| Formula | Symmetry | System | Functional | Total magnetic moment per atom [μB per atom] |
|---|---|---|---|---|
| HfVNb2N4 | P2/m | in the HfTaNb2N4 lattice | DFT (r2SCAN) | 0.17 |